Simulation summary

* β-ZrF4(100), top Zr atom (originally bonded to 6 F) carrying 4 NMe2 (the surface has 4 F fewer), 1.54 nm² cell: r2SCAN+rVV10 (remark: a state may be metastable) Bader charge q of the zirconium atom 2.48 e, total Bader charge on the ligands -2.00 e, Δz of the Zr atom (positive outward) 1.79 angstrom, shortest bond distance from the Zr atom to the surface 2.24 angstrom, Nb(Zr–surface), remaining 2
* 2H-WSe2 [P63/mmc], Zr on W's site: r2SCAN+rVV10 (remark: this charge state isn't settled) QTAIM charge of the Zr atom with the defect in the 0 charge state 1.77 e
* adsorbate-free m-ZrO2(-111), top Zr atom (originally bonded to 6 O) carrying 4 acac (the surface has 4 H on its O atoms), surface area of 1.33 nm² per cell: r2SCAN+rVV10 (remark: a state may be metastable; crowded by its periodic images) Bader charge q of the zirconium atom 2.72 e, total Bader charge on the ligands -2.98 e, Δz of the Zr atom (positive outward) 2.05 angstrom, shortest bond distance from the Zr atom to the surface 1.94 angstrom, Nb(Zr–surface), remaining 2